First-principles data

Compound, Space group, Case, Method, "S vibrational energy ħω (lowest of three modes, frozen host lattice) [meV]", ħω_2 of S in the frozen host (ω_1 ≤ ω_2 ≤ ω_3) [meV], Energy of the highest of the three local vibrational modes of S in a frozen host lattice [meV]
iridium oxide, P4_2/mnm, "one S atom captured by the O monovacancy, S with 3 Ir and 1 O neighbors", DFT-r2SCAN, 29, 68, 82
molybdenum disilicide, I4/mmm, "one S atom captured by the Si monovacancy, S with 5 Mo and 9 Si neighbors", DFT-r2SCAN, 37, 38, 38